| Compound | Case | Theory | Remark | Result |
|---|---|---|---|---|
| otherwise H-covered Si(110) | reaction SnH3* → SnH* + H2(g) (elimination from an adsorbed fragment; the group's H leaves with one of its own H atoms) at two bonded surface atoms (Ge-SnH3 and Ge-H), 1.25 nm² cell | transition-state theory on HSE06-D3(BJ)//r2SCAN+rVV10 | not checked against measurements; a higher saddle may lie on the way; the surface rearranged as it relaxed | log k (base 10, s⁻¹), 400 °C 2.8; log k (base 10, s⁻¹), 600 °C 5.2; log k (base 10, s⁻¹), 800 °C 6.6; log k (base 10, s⁻¹), 1000 °C 7.7 |
| alpha-cristobalite SiO2 (101) surface, single silanol coverage 4.9 /nm² | reaction O-AlMe2* → O-Al(CH2)* + CH4 (hydrogen transfer between ligands; following O-H* + AlMe3 → O-AlMe2* + CH4; the grafted Al is bonded to one O and one OH of the surface), 1.63 nm² cell | transition-state theory on HSE06-D3(BJ)//r2SCAN+rVV10 | not checked against measurements; a lower path may exist | log k (base 10, s⁻¹), 100 °C -28.4; log k (base 10, s⁻¹), 200 °C -19.6; log k (base 10, s⁻¹), 300 °C -13.9; log k (base 10, s⁻¹), 400 °C -9.8 |